At the r2SCAN level, Br on O's site in monoclinic HfO2 (space group P21/c) (on the O site with 3 Hf neighbours at a mean 2.08 Å, net spin 0 μB at charge +1 and 1 μB at charge 0) (remark: the host also self-traps holes; such energies were too low in their lab check) shows a vertical emission energy for radiative hole capture at charge state 0 of 3.58 eV.